DFT results

| Formula | Space group | Case | Method | Remark | Calculated Eg [eV] | observed |
|---|---|---|---|---|---|---|
| NbAg3 | P4/nmm, tetragonal | - | M06-SX | - | 0.0 | - |
| MnAl2 | P4/mmm | - | HSE | - | 0.0 | - |
| SrGeF | R-3m | +6.75% shear strain between [1-100] and [11-20] | DSH | - | 1.0 | - |
| PbIn2SnO6 | R-3, rhombohedral | - | HSE | - | 3.1 | - |
| B1 SrO | - | biaxial ε∥ = +2%, (110) plane | HSE | - | 4.7 | unstrained SrO (Fm-3m): band gap = 5.7 eV |
| cubic Cs2CuSbCl6 | - | - | GGA-PBEsol | doubtful | 0.6 | Cs2CuSbCl6 (double perovskite, Fm-3m): optical gap = 1.5 eV (film, 298 K, direct, UV-Vis Tauc plot) |
| Ba2SrTa2O8 | R-3m | - | evGW0@PBEsol | - | 6.2 | - |
| CH7P7O4 | Pc, monoclinic | biaxial ε∥ = +2%, (100) plane | HISS | - | 2.1 | - |
| NbW2S3Te2Se | Cm, monoclinic | - | DFT-LDA | - | 0.0 | - |
| Cu2ZnCdGa2S6 | P1, triclinic | biaxial ε∥ = -2.4%, (001) plane | GW (G0W0 from PBE) | - | 1.1 | - |
| CaPdPO6 | P312, trigonal | biaxial ε∥ = -3.6%, (0001) plane | HISS | - | 0.0 | - |
| Ga2Al4AsBi5 | P3m1, trigonal | biaxial ε∥ = +2%, (11-20) plane | MS1 | - | 0.0 | - |
| Zr2TiS2Se4 | P3m1 | - | HSE06+D3 | - | 0.6 | - |
| Tl2VSCl5 | I4mm | - | LAK | - | 1.1 | - |
| W2AlInS8 | Cm, monoclinic | - | HSE | - | 0.8 | - |
| AuSbSe | C2/m | on the lattice of AuSbTe | GGA-PBEsol | - | 0.0 | - |